Computed values

LAK on r2SCAN geometries predicts that a Ga atom (bonded to 5 O; 3.35 Å from the defect) at interstitial H (charge +1; as a hydroxyl; nearest metals In at 2.5 Å, In at 2.7 Å, Ga at 2.7 Å, Ga at 2.9 Å and In at 3.1 Å) in non-crystalline InGaZnO$_{4}$ (remark: such values missed their lab check; a learned potential made the glass) has a C_Q (e²qQ/h) of ⁷¹Ga of 20.5 MHz.